r²SCAN+rVV10 gives B₂O₃ [R3̄c] a dNN(B–O) of 1.37 Å.
r²SCAN predicts that MgSnF₆ [R3̄] has an average electron effective mass of 0.68 m_0.